LaSc6GaN8 (C2/m) was studied in PET-OMAD-S (machine-learned potential), where its lowest zone-center optical phonon frequency (negative if imaginary) equals -226.4 cm⁻¹.
Ce2FeNiN (P4/mmm, tetragonal) was studied in r2SCAN meta-GGA, where its B0 equals 124 GPa.